Computed values

harmonic transition-state theory on rev-vdW-DF2 gives CCHCHCCHCHCHCO(a) → CHCHCHCCHCHC(a) + CO(a) on the rhodium (211) surface (remark: this method missed its lab check on barriers) a log10(k_f/s⁻¹) at 200 °C of 10.2, a log10(k_f/s⁻¹) at 300 °C of 10.8, a log10(k_f/s⁻¹) at 400 °C of 11.3 and a log10 of the reverse rate constant in s⁻¹ at 300 °C, per site at unit coverages of -0.6.